Computed values

lone Mo ad-atom on Ag(100) by DFT (PBEsol) (remark: the same calculation in r2SCAN+rVV10 missed its lab check on metal adatoms) -> adsorption energy from the free atom (negative if bound) -2.496 eV
a single Mo adatom on monolayer MoS2 by HSE06+D3(BJ)//r2SCAN+rVV10 (remark: the same calculation in r2SCAN+rVV10 missed its lab check on metal adatoms; functionals disagree on its spin) -> adsorption energy from the free atom (negative if bound) -1.384 eV
single Ru adatom on the Mo(110) surface whose outermost layer is one-quarter Ir by r2SCAN+rVV10 (remark: this method missed its lab check on metal adatoms; the added element's arrangement is assumed) -> adsorption energy from the free atom (negative if bound) -6.176 eV
single Co adatom on the Co_0.75Au_0.25 surface alloy on Co(0001) (alloyed in the top layer only) by r2SCAN+rVV10 (remark: this method missed its lab check on metal adatoms; the added element's arrangement is assumed) -> adsorption energy from the free atom (negative if bound) -4.206 eV
one Mo atom adsorbed on Cu(100) containing 25 at.% Mo in the topmost layer by DFT (PBEsol) (remark: the same calculation in r2SCAN+rVV10 missed its lab check on metal adatoms; the added element's arrangement is assumed) -> adsorption energy from the free atom (negative if bound) -5.660 eV
single Mo adatom on the Ta(110) surface whose outermost layer is one-quarter Ir by RPBE (remark: the same calculation in r2SCAN+rVV10 missed its lab check on metal adatoms; the added element's arrangement is assumed) -> adsorption energy from the free atom (negative if bound) -4.685 eV
single Mo adatom on Ru(0001) with both in-plane lattice constants reduced by 1.5% by r2SCAN+rVV10 (remark: this method missed its lab check on metal adatoms) -> adsorption energy from the free atom (negative if bound) -4.942 eV
a single Rh adatom on Si(111), with one H on each top Si atom by rev-vdW-DF2 (remark: the same calculation in r2SCAN+rVV10 missed its lab check on metal adatoms; it lies within the top layers, so is no ordinary adatom) -> adsorption energy from the free atom (negative if bound) -4.839 eV
individual cobalt atom on otherwise adsorbate-free NiSi(010) (Pnma indexing, smallest lattice constant b) by r2SCAN+rVV10 (remark: this method missed its lab check on metal adatoms; functionals disagree on its spin; the thin slab distorts; the surface is metastable, as it has a lower form) -> adsorption energy from the free atom (negative if bound) -5.031 eV
isolated Pd_ad on θ-TaN(0001) (clean, Ta termination) by r2SCAN+rVV10 (remark: this method missed its lab check on metal adatoms; the program warned about an electronic state; the slab's magnetism may be an artefact) -> adsorption energy from the free atom (negative if bound) -5.385 eV
adsorbed Mo monomer on a pseudomorphic Ru double layer on Ir(111) by RPBE (remark: the same calculation in r2SCAN+rVV10 missed its lab check on metal adatoms; the added element's arrangement is assumed) -> adsorption energy from the free atom (negative if bound) -4.789 eV
a single Rh adatom on Rh(110) by r2SCAN+rVV10 (remark: this method missed its lab check on metal adatoms; functionals disagree on its spin; the slab's magnetism may be an artefact) -> adsorption energy from the free atom (negative if bound) -5.165 eV
single Mo adatom on the W(110) surface whose outermost layer is one-quarter Co by r2SCAN+rVV10 (remark: this method missed its lab check on metal adatoms; the added element's arrangement is assumed) -> adsorption energy from the free atom (negative if bound) -5.303 eV
a single Zn adatom on bare TiN(111), ending in Ti by RPBE (remark: the same calculation in r2SCAN+rVV10 missed its lab check on metal adatoms; the slab's magnetism may be an artefact) -> adsorption energy from the free atom (negative if bound) -1.209 eV
lone Mo ad-atom on Mg(0001) by DFT (PBEsol) (remark: the same calculation in r2SCAN+rVV10 missed its lab check on metal adatoms) -> adsorption energy from the free atom (negative if bound) -2.081 eV
a single Rh adatom on bare β-Si3N4(0001) by rev-vdW-DF2 (remark: the same calculation in r2SCAN+rVV10 missed its lab check on metal adatoms; the surface is metastable, as it has a lower form) -> adsorption energy from the free atom (negative if bound) -5.333 eV
a single Ru adatom on monolayer WS2 by DFT (PBEsol) (remark: the same calculation in r2SCAN+rVV10 missed its lab check on metal adatoms) -> adsorption energy from the free atom (negative if bound) -3.459 eV
lone Pd ad-atom on Ni(111) by RPBE (remark: the same calculation in r2SCAN+rVV10 missed its lab check on metal adatoms) -> adsorption energy from the free atom (negative if bound) -2.697 eV
a single Ta adatom on bare tetragonal W2N(001), of the β-Mo2N type by rev-vdW-DF2 (remark: the same calculation in r2SCAN+rVV10 missed its lab check on metal adatoms; the adatom is metastable, as it's lower once it enters or rearranges the surface; the surface is metastable, as it has a lower form) -> adsorption energy from the free atom (negative if bound) -6.745 eV
individual Ti atom on an uncovered TiC(100) substrate by RPBE (remark: the same calculation in r2SCAN+rVV10 missed its lab check on metal adatoms) -> adsorption energy from the free atom (negative if bound) -3.561 eV
a single Cu adatom on monolayer MoSe2 by r2SCAN+rVV10 (remark: this method missed its lab check on metal adatoms) -> adsorption energy from the free atom (negative if bound) -1.617 eV
single Mo atom adsorbed on monolayer 1T-SnS₂ by HSE06+D3(BJ)//r2SCAN+rVV10 (remark: the same calculation in r2SCAN+rVV10 missed its lab check on metal adatoms; functionals disagree on its spin) -> adsorption energy from the free atom (negative if bound) -3.769 eV
individual W atom on an uncovered MgO(100) substrate by rev-vdW-DF2 (remark: the same calculation in r2SCAN+rVV10 missed its lab check on metal adatoms) -> adsorption energy from the free atom (negative if bound) -1.672 eV